Simulation summary

orthorhombic Zr$_3$GeN (#63) by r2SCAN meta-GGA => density 7.09 g/cm3, energy relative to competing phases -39 meV/atom, E$_{coh}$ 6.44 eV per atom, Fermi-level density of states 0.43 per eV per atom